Simulation summary

When orthorhombic VWN2 (space group No. 25) (+2.4% biaxial strain in the (001) plane) is calculated with DFT-PBEsol, the computed band gap is 0.0 eV.
We ran HSEsol on a sheet of CrOBr (+3% biaxial strain in its plane) and found that its magnetic moment per atom is 1.0 μB per atom.
We ran DFT-PBEsol on Na6S5O (space group P3) and found that its unit-cell parameter a is 7.477 Å, its unit cell dimension c is 5.312 Å, its theoretical density is 2.029 g/cm3 and its ⟨d_NN⟩ is 2.259 Å.
When γ′-Ni3Al (space group Pm-3m) is calculated with DFT-r2SCAN, the magnetic moment per atom is 0.2 μB per atom. Experimentally, it has a saturation moment per atom of 0.0563 μB (magnetization measurement).
When tetragonal Zr4CrC2N3 (space group No. 139) is calculated with LDA (VWN), the density of states within about 0.2 eV of the Fermi energy is 0.287 states/eV per atom, the near-E_F spin polarization is 14.33 % and the maximum atom-resolved spin moment is 2.484 μ_B.
When cubic La2FeAlO6 (space group No. 225) is calculated with SevenNet-l3i5 (machine-learned potential), the bulk modulus B_0 is 103 GPa.
We ran DFT-PBE on Hg2SSe (space group P3m1) and found that its enthalpy of formation is -0.2 eV/atom.
When tetragonal Ba2PbSnF8 (space group No. 99) is calculated with LAK, the computed lowest direct band-gap energy E_dir is 3.806 eV.
When Sc2InN3 (space group C2/m) is calculated with DFT-PBEsol, the atomic volume is 12 Å³ per atom.
When monoclinic B6N5P (space group No. 8) (+2% biaxial strain in the (010) plane) is calculated with DFT-PBEsol, the atomic volume is 7 Å³ per atom.
When Ba2HfPbO6 (space group P4/mmm) (+3% biaxial strain in the (001) plane, other dimensions held) is calculated with DFT-PBE, the ⟨d_NN⟩ is 2.327 Å, the d_min(Ba–first shell) is 3.047 Å and the distance from barium to the furthest atom in its first coordination sphere is 3.111 Å.
We ran DFT-PBEsol on trigonal Hf2Ti2AlN3 (space group No. 164) (+1.5% biaxial strain in the (0001) plane) and found that its unit-cell parameter a is 3.119 Å, its unit cell dimension c is 23.75 Å, its theoretical density is 8.658 g/cm3, its ⟨d_NN⟩ is 2.251 Å, its d_min(N–first shell) is 2.095 Å and its distance from nitrogen to the furthest atom in its first coordination sphere is 2.257 Å.
We ran AM05 on rhombohedral Ag2TaSbO6 (space group No. 148) and found that its enthalpy of formation is -1.4 eV/atom.
When Al3PAs2 (space group P3m1) is calculated with PBE+D3(BJ), the average electron effective mass is 0.32 m_e.
When hcp Ru (space group No. 194) (+1.5% biaxial strain in the (10-10) plane) is calculated with GFN1-xTB (tight binding), the energy relative to the unstrained structure is 9.706 meV per atom and the direction-averaged in-plane stress σ_ip (positive for tension) is 6.561 GPa.
We ran DFT (LDA) on monoclinic Ga4Te2SeS (space group No. 6) and found that its harmonic average of the effective mass of holes over crystal directions is 0.242 m_e.